r²SCAN run on AgHg(CO₃)₂ [C2/c] finished: formation energy per atom = -0.94 eV atom⁻¹
r2SCAN+U run on sodium calcium plutonium oxide Na₂CaPuO₄ [P2/m] finished: formation energy per atom = -2.79 eV atom⁻¹
r2SCAN+rVV10 run on barium zirconium sulfide BaZrS₃ [P6₃/mmc] finished: formation energy per atom = -2.08 eV atom⁻¹
r2SCAN+rVV10 run on barium tin bismuth oxide Ba₇SnBi₂O₂ [I4/mmm] finished: formation energy per atom = -1.70 eV atom⁻¹